Within transition-state theory on r2SCAN+rVV10, the reaction O-SiPh(OMe)2* + H2O → O-SiPh(OH)(OMe)* + MeOH (co-reactant's ligand exchange; following O-H* + SiPh(OMe)3 → O-SiPh(OMe)2* + MeOH; the grafted Si is bonded to one O of the surface) on OH-terminated amorphous SiO2 (4.1 OH/nm²) (1.45 nm² cell) (remark: this method missed its lab check on barriers; a higher saddle may lie on the way; one patch of a glass that a learned potential made) is found to have a log10(k/s⁻¹) from the adsorbed state at 300 °C of 2.6 and a log10(k/s⁻¹) from the adsorbed state at 400 °C of 3.9.